Calculated properties

HSE06 run on (110) tetragonal Fe2Ni3Cu surface [P4/mmm], 7.0 Å slab (remark: doubtful: the run may have ended in a false, metastable or unconverged electronic or spin state) finished: vacuum work function = 4.3 eV
HSE06 run on (110) tetragonal Ti4Ru5Sn surface [P4/mmm], 8.7 Å slab finished: vacuum work function = 4.5 eV
PBEsol run on PtNi5 [P4/mmm], (110) surface, 3.6 Å film finished: vacuum work function = 5.3 eV
r2SCAN run on (0001) hexagonal Ru4Rh3 surface [P6_3/m], 4.3 Å slab finished: vacuum work function = 5.1 eV
HSE06 run on (110) tetragonal RhNi4 surface [I4/mmm], 3.6 Å slab (remark: doubtful: the run may have ended in a false, metastable or unconverged electronic or spin state) finished: vacuum work function = 4.7 eV
BEEF-vdW run on RhCo3Pt, (11-20) film, ~8 Å thick finished: vacuum work function = 4.9 eV
r²SCAN+rVV10 run on (110) tetragonal NbWO4 surface [I4_1md], 7.3 Å slab finished: vacuum work function = 4.9 eV
SOGGA run on Au2Sn [I4/mmm], (101) surface, 10.2 Å film finished: vacuum work function = 4.2 eV